(0001) surface of β-Si3N4 bearing 6.0 NH2 and 6.0 NH per square nanometer, band of the Hf-N stretch of NH bonded to Hf and N (mixed with the rock of NH2 bonded to Hf and Si; one mode per cell) at the reacting site after the step N-HfCl3* + N2H4 → N-HfCl2(NHNH2)* + HCl (earlier: HfCl4 binds at N-H and loses Cl as HCl), 1.5 nm² per periodic cell by rev-vdW-DF2 (remark: such values missed their lab check in r2SCAN+rVV10; the product may have lower forms; less sure, as it couples to atoms that were held) -> harmonic frequency 457 1/cm
A-La2O3, strontium incorporated on the lanthanum sublattice neighboring nitrogen incorporated on the oxygen sublattice (Sr_La–N_O), charge +3, spin 1/2, on the O site with 4 La at a mean 2.39 Å, about C1 symmetry, nucleus: La with 6 O at 2.36 to 2.60 Å and 1 N at 2.68 Å, 2.68 Å from the atom with the most spin, mean of 2 alike by r2SCAN on HSE06 geometries (remark: the isotropic part lacks core polarization) -> isotropic HFCC for lanthanum-139 -12.3 MHz, anisotropic HF constant b of ¹³⁹La (defined by A∥ = a + 2b) 1.25 MHz
Ni(CH3NC(CH3)NCH2)(Me-amd) adsorbed on Ni(111), Me-amd: N,N'-dimethylacetamidinate by rev-vdW-DF2 (remark: this method missed its lab check) -> formation energy w.r.t. Ni(s) + CH4(g) + NH3(g) + H2(g) 7.39 eV
an As vacancy near the interface of Al2O3 on In0.5Ga0.5As(110), 3.1 Å into the In0.5Ga0.5As from interface 1, the upper (110) face of In0.5Ga0.5As against Al2O3, at a site bonded to 2 Ga + 2 In by HSE06 hybrid DFT (remark: one site in one model; includes a wider rearrangement of the stack; not converged with the cell's size; this method missed its lab check; includes rebonding) -> vertical trap level above EV of In0.5Ga0.5As, charge state +1 → 0 0.97 eV, lattice relaxation energy following the vertical +1 → 0 transition 0.54 eV, vertical trap level above EV of In0.5Ga0.5As, charge state 0 → +1 0.01 eV, lattice relaxation energy following the vertical 0 → +1 transition 0.43 eV, configuration-coordinate difference ΔQ between the +1 and 0 charge states 11.4 amu^½ Å
amorphous indium-zinc oxide (5:1 In:Zn), O atom (bonded to 4 In; 3.31 Å from the defect) at interstitial H (charge -1; as H on metal; nearest metals Zn at 1.8 Å, In at 2.0 Å, In at 3.3 Å, In at 3.3 Å and In at 3.4 Å) by r2SCAN meta-GGA (remark: such values missed their lab check; a learned potential made the glass; usually not the lowest form at this charge) -> ¹⁷O quadrupolar coupling constant C_Q -1.97 MHz, asymmetry parameter of the nuclear quadrupole interaction 0.56
clean Cu2O(111) slab, surface Cu atom (bonded to O, and to C of the adsorbate; 0.5 Å below the adsorbate-free surface's top heavy atom) beside intact adsorbed Mo(CO)6, 0.81 nm⁻² coverage by r2SCAN+rVV10 (remark: another termination may be more stable; the surface is metastable, as it has a lower form; partly dissociated, with a bond stretched by over 18%; includes a rearrangement of the slab; a bond of the surface opens) -> r(Cu-O) 1.91 angstrom, length of the Cu-C bond to the adsorbed species 1.98 angstrom
amorphous indium-gallium oxide (1:1 In:Ga), Ga atom (bonded to 5 O; 2.64 Å from the defect) at an O vacancy (charge +2; the missing O was bonded to 2 In and 1 Ga; nearest metals In at 1.9 Å, In at 2.3 Å, Ga at 2.6 Å, Ga at 3.1 Å and In at 3.2 Å) by HSE06 on r2SCAN geometries (remark: such values missed their lab check; a learned potential made the glass) -> ⁷¹Ga QCC (C_Q) -35.6 MHz
interstitial boron impurity just beneath the (10-10) face of ruthenium, areal boron concentration 1.4 nm⁻², lowest-energy configuration with the atom in the first 2.15 Å below the surface by BEEF-vdW on rescaled rev-vdW-DF2 geometries (remark: the same calculation in rev-vdW-DF2 missed its lab check on pure metals; a host atom moved far off its site) -> energy of absorption per B atom from BH3 gas with release of 3/2 H2 gas (negative if exothermic) -0.57 eV, energy relative to adsorbed B 0.53 eV
α-cristobalite SiO2(101) with 4.9 single silanols per nm², reaction Al-O-H* + GaMe3 → Al-O-GaMe2* + CH4 (next cycle's ligand exchange; following O-H* + AlMe3 → O-AlMe2* + CH4 and then O-AlMe2* + H2O → O-AlMe(OH)* + CH4 and then O-AlMe(OH)* + H2O → O-Al(OH)2* + CH4; the grafted Al is bonded to one O and one OH of the surface), 1.63 nm² cell by r2SCAN+rVV10 (remark: the reference surface relaxed to a lower form; the starting fragment isn't quite the equation's; charges from the smooth valence density) -> transition-state Bader charge of the reacting gallium atom 1.39 e, transition-state Bader charge of the reacting carbon atom -0.46 e
wurtzite ZnO(10-10) face after fluorination to 11.9 F atoms per nm², surface Zn atom (bonded to 2 O and F, and to 2 F of the adsorbate; 2.5 Å below the adsorbate-free surface's top heavy atom) beside reacted NF3 (split into NO (with O from the slab, with no bond to the surface) and 3 × F (on Zn)), 0.75 nm⁻² coverage by HSE06 ΔSCF on r2SCAN+rVV10 geometries (remark: its lab check passed, but had no case like this; the surface is metastable, as it has a lower form; its calibration, in a metal, may not carry over; other products may be lower) -> Zn 2p3/2 binding energy (referenced to the vacuum level of the adsorbate-free surface, calibrated to one measured line) 1028.94 eV
Al(N(CH3)2)3 + Si2H6 → Al(N(CH3)2)2(SiH3) + SiH3N(CH3)2 (silylation, gas phase) by transition-state theory with Eckart tunneling on ωB97M-V//ωB97X-D3(BJ) (remark: not checked against measurements) -> log10(k∞/cm³ molecule⁻¹ s⁻¹) at 100 °C -22.9, log10(k∞/cm³ molecule⁻¹ s⁻¹) at 200 °C -21.3, log10(k∞/cm³ molecule⁻¹ s⁻¹) at 300 °C -20.2, log10(k∞/cm³ molecule⁻¹ s⁻¹) at 400 °C -19.4
MgO (Fm-3m), palladium incorporated on the magnesium sublattice (Pd_Mg), charge -1, spin 1/2, about D4h symmetry, nucleus: Mg with 6 O at 1.92 to 2.13 Å, 4.3 Å from the atom with the most spin, mean of 2 alike by DD-PBE0 on HSE06 geometries -> magnesium-25 quadrupole coupling constant eQV_zz/h -12.0 MHz, atomic spin population (Voronoi partitioning) -0.001 electrons
the aqueous reaction SiHF2(SiH3) + S(O)2(OH)(OOH) → H2SO4 + SiF2(OH)(SiH3), undissociated molecules at 1 mol/L in pure water, no explicit solvent by ωB97M-V/SMD//B3LYP-D4 (remark: checked against only a few measurements) -> reaction Gibbs energy ΔrG at 25 °C -477.2 kJ/mol, change in electronic energy on reaction -482.2 kJ/mol
SiO2-on-silicon system with (110) substrate orientation, O atom (bonded to 2 Si at 1.64 to 1.67 Å with an angle of 141°; 2.6 Å from the defect's centre; 0.4 Å into the Si from the interface) at a Si vacancy (charge -1; spin moment 1 μB; 2.9 Å into the Si from the interface) in a stack by PBEsol ΔSCF on HSE06 geometries (remark: atoms' shifts narrowly missed their lab check; one small model of the interface; the mean of any spin-split line) -> ΔEB(O 1s) relative to the same atom in the defect-free system -0.23 eV
amorphous In-Ga-Zn oxide (In:Ga:Zn = 2:1:3), O atom (neighbours Zn at 1.89 Å (which has 4 O), Zn at 1.96 Å (5 O), Zn at 2.09 Å (5 O), In at 2.12 Å (4 O); 2.89 Å from the defect) at interstitial H (charge -1; as H on metal; nearest metals In at 1.8 Å, Zn at 2.4 Å, Zn at 2.5 Å, In at 2.8 Å and Zn at 3.0 Å) by HSE06 on r2SCAN geometries (remark: such values missed their lab check; a learned potential made the glass; usually not the lowest form at this charge) -> ¹⁷O quadrupolar coupling constant C_Q 1.51 MHz, asymmetry parameter of the nuclear quadrupole interaction 0.70
baddeleyite-type HfO2, oxygen vacancy neighboring tungsten incorporated on the hafnium sublattice (V_O–W_Hf), O site with Hf coordination number 4 and average bond distance 2.20 Å, supercell moment 1 μB for charge +1, 2 μB for charge 0 by r2SCAN meta-GGA (remark: such energies were too low in their lab check) -> vertical optical emission energy, conduction band to defect, charge +1 before capture 0.76 eV, vertical excitation energy from the defect level to the CBM, initial charge state 0 2.35 eV
H migration (outward) at Al3Ti(110) (Al termination), θ_H = 1.4 atoms/nm², lowest minimum 2.15–5 Å deep → lowest subsurface minimum ≤ 2.15 Å deep, tunneling excluded by RPBE + harmonic transition-state theory on rescaled rev-vdW-DF2 geometries and vibrations (remark: not checked against measurements) -> log10 of the rate coefficient in 1/s at 200 °C 10.7, log10 of the rate coefficient in 1/s at 300 °C 11.1, log10 of the rate coefficient in 1/s at 400 °C 11.4
OH-terminated a-InGaZnO4, reconstructed, with 6.9 Cl/nm² substituted for OH, recoil ejection of ZnCl from the surface, kick along the outward surface normal applied to ZnCl as a unit, bridging ligands included, 3 Zn-O, 1 Zn-Cl and 2 Cl-Zn surface bonds, Zn 1.70 Å beneath the topmost atom, 1.16 nm² supercell, T = 0 K by RPBE on r2SCAN geometries (remark: not checked against measurements; a learned potential made the glass) -> frozen-fragment dissociation energy for loss of neutral ZnCl 6.42 eV
Ga dangling bond with three As back-bonds plus an added F atom near the interface between HfO2 and GaAs(110), 0.9-Å depth in GaAs relative to interface 2, where the lower (110) face of GaAs meets HfO2 by r2SCAN meta-GGA (remark: one site in one model; shallow levels aren't counted; a lower structure may be missing; the passivant also bonds to other atoms) -> sole stable charge state within the GaAs band gap 0.00 e
adsorbed layer of F atoms on Al-terminated Ni2Al3(10-11), slab cell with a surface area of 1.21 nm² by r2SCAN+rVV10//rev-vdW-DF2 (remark: not checked against measurements; the surface itself rearranges; may be far too high, as forms that rebuild the surface were set aside) -> average formation energy per adsorbate at a coverage of 19.0 nm⁻², relative to gas-phase F2 -4.66 eV, average formation energy per adsorbate at a coverage of 19.9 nm⁻², relative to gas-phase F2 -4.61 eV
SiO2-capped Si0.75Ge0.25(110) pseudomorphically strained to silicon, O atom (bonded to 2 Si at 1.62 to 1.65 Å with an angle of 146°; 3.3 Å from the defect's centre; 0.7 Å into the amorphous SiO2 from the interface) at a Si dangling bond (backed by two Si and one Ge) with added F (charge 0; 0.3 Å into the Si0.75Ge0.25 from the interface) in a stack by HSE06 ΔSCF (remark: atoms' shifts narrowly missed their lab check; one small model of the interface) -> ΔEB(O 1s) relative to the same atom in the defect-free system -0.08 eV
antipolar orthorhombic (Pbca) Hf0.5Zr0.5O2 with Ba on 3.12% of the cation sites and compensating vacancies on 1.56% of the O sites, clamped to the polar phase's (111) plane at -3% biaxial strain, in its own lowest orientation, one quasi-random Zr16Hf15BaO63 cell by r2SCAN meta-GGA (remark: not checked against measurements) -> smallest pseudocubic lattice constant 4.985 angstrom, bpc (apc ≤ bpc ≤ cpc) 5.068 angstrom, max(apc, bpc, cpc) 5.214 angstrom
interstitial O near the interface of amorphous Al2O3 on amorphous SiO2, 2.0 Å into the amorphous Al2O3 from interface 1, bonded to 1 Al + 1 O at charge +1, bonded to 3 Al at charge -2, Fermi level at the VBM of amorphous Al2O3, against O2 molecules by r2SCAN meta-GGA (remark: one site in one model; includes a wider rearrangement of the stack; not converged with the cell's size; not checked against measurements) -> E_form(q = 0) 0.38 eV
cubic BN (F-43m) containing 1.3×10²¹ cm⁻³ substitutional C on B sites (1.56% site fraction), neutral dopant in a 3m configuration, repeated periodically, cell clamped at the dopant-free r2SCAN lattice, SO coupling ignored by r2SCAN meta-GGA (remark: not checked against measurements) -> change in energy with doping of the lowest level split from the top of the valence band, for minority spin -0.415 eV, minority-spin spectral weight of the lowest VBM sublevel 13 %, energy of the second-lowest minority-spin VBM-derived level relative to the undoped VBM -0.027 eV, spectral weight of the 2nd-lowest sublevel of the split VB edge for minority spin 66 %, shift on doping of the third-lowest level into which the valence band edge splits, minority spin 0.400 eV, relative spectral weight of the third-lowest level of the split VB edge, minority spin 19 %
AbbA BccB-to-AbbA CaaC sliding transition of a parallel GaSe-type GaTe bilayer, site letters run upward through the stack, cations lowercase and anions uppercase by rev-vdW-DF2 (remark: not checked against measurements) -> fixed lattice constant (a = a_monolayer) 4.094 angstrom, change in the vacuum-to-vacuum electric potential difference, top minus bottom 101.5 mV, switchable 2D sheet polarization (half the size of the change in dipole per area normal to the plane) 0.449 pC/m, monolayer 2D elastic constant C11 59.2 N/m, monolayer 2D elastic constant C12 13.0 N/m
near-interface O vacancy with added NH, for a-SiO2 on a-InGaZnO4, 1.6 Å from interface 1 on the amorphous SiO2 side by TASK (remark: one site in one model; one charge is only metastable; the passivant doesn't stay bonded at the defect; the same calculation in HSE06 missed its lab check) -> ε(+2/+1) − E_VBM, a-InGaZnO4 -0.74 eV, ε(+2/0) − E_VBM, a-InGaZnO4 -1.00 eV, ε(+1/0) − E_VBM, a-InGaZnO4 -1.25 eV
Si-Si bond-breaking attack of HF2⁻(aq) on the Si(OH)3-SiH2SiH3 cluster model of silicon, plus 3 explicit H2O, etchant conc. 1 M, proceeding associatively on a path other than the lowest found by ωB97M-V/SMD//B3LYP-D4 (remark: this method missed its lab check) -> Gibbs free energy barrier at 25 °C (largest rise from the reactants or any preceding minimum) 51.3 kJ/mol
TaN (Fm-3m), free-standing 1.1 nm thick (100) film, 5 atomic layers by RPBE on rescaled r2SCAN geometries (remark: not checked against measurements) -> per-atom excess energy E_exc vs. bulk (0 K) 0.105 eV atom⁻¹, surface excess energy based on nominal area at 0 K 0.86 J/m^2
a C vacancy near the interface of Al2O3 on 4H-SiC(0001), 1.4 Å into the 4H-SiC from interface 1, the Si face, (0001), of 4H-SiC against Al2O3, at a site bonded to 4 Si by TASK (remark: one site in one model; the same calculation in HSE06 missed its lab check) -> effective U for charge state -1 -0.49 eV
gaseous MoCp(allyl), name: (allyl)(cyclopentadienyl)molybdenum by binary-encounter-Bethe (BEB) theory on G0W0 levels//ωB97X-D3(BJ) (remark: not checked against measurements; a ground state's spin is unsure) -> ⟨σ_ion v⟩ for Maxwellian electrons at kT_e = 2 eV 2.5e-15 m³/s, ⟨σ_ion v⟩ for Maxwellian electrons at kT_e = 3 eV 1.3e-14 m³/s, ⟨σ_ion v⟩ for Maxwellian electrons at kT_e = 5 eV 5.8e-14 m³/s, ⟨σ_ion v⟩ for Maxwellian electrons at kT_e = 10 eV 2.4e-13 m³/s
diffusion of aluminum in bulk rhodium by RPBE (remark: the same calculation in r2SCAN missed its lab check) -> migration energy of the substitutional aluminum–rhodium vacancy complex 1.55 eV
decomposition of SiH3N(CH3)2* to N(CH3)2* + SiH3* on C54-structured TiSi2(111) with Si termination and a precoverage of 8.8 Si/nm², slab cell with a surface area of 1.36 nm² by harmonic transition-state theory on r2SCAN+rVV10//rev-vdW-DF2 (remark: the same calculation in rev-vdW-DF2 missed its lab check on clean surfaces' barriers) -> log10(kf/s⁻¹) at 200 °C 5.8, log10(kf/s⁻¹) at 300 °C 6.9, log10(kf/s⁻¹) at 400 °C 7.7, log10 of the reverse rate coefficient in s⁻¹ per surface site at 300 °C, for unit coverages of the reacting species 2.3, log10 of the reaction probability per gas-surface collision at 300 °C -3.0